First-principles data

monoclinic Sn₂Ge₂S₃Se₅ in Pm by PBEsol+D3(BJ) → calculated E_gap 0.31 eV
Sr2PdAg in P4/mmm, (110) surface, 10.6 Å film by HISS → calculated E_gap 0.00 eV
monoclinic HfTi₄MoN₆ in C2/m by DFT (r2SCAN) → calculated E_gap 0.00 eV
(101̄0) trigonal MgCd₃Zn₂S₆ surface in P31m, 6.0 Å film by r²SCAN+D4 → calculated E_gap 2.92 eV